{"formula": "Ca5Ta4O15", "sg": "P-3c1", "xc": "HSE06", "calculated minimum direct band gap [eV]": 5.36, "D_calc [g/cc]": 6.48, "energy relative to competing phases [meV atom⁻¹]": 7}
{"formula": "LiVO3 (lithium metavanadate)", "sg": "R-3", "xc": "r2SCAN", "total magnetic moment per atom [Bohr magnetons per atom]": 0.00}
{"formula": "Ni7PtGe8 (02-1)", "sg": "P-1", "case": "no spin", "xc": "r2SCAN", "E_vac − EF [eV]": 4.93}
{"formula": "Pr3GaTe2", "sg": "C2/m", "case": "temperature: 300, mass of: Ga, mass: 200.0", "xc": "Boltzmann equation in r2SCAN+rVV10, with Ga's mass set to 200", "remark": "without scattering by electrons; metallic, and in good metals electrons carry most of the heat; the lattice part leaves out scattering by electrons, so may be too high", "b-direction κph at room temperature from the Peierls–Boltzmann equation at the r²SCAN level, with one element assigned a different atomic mass [W/m·K]": 7.77, "c-axis lattice thermal conductivity at room temperature from the Boltzmann transport equation in r2SCAN with the atomic mass of one element altered [W/m·K]": 9.70}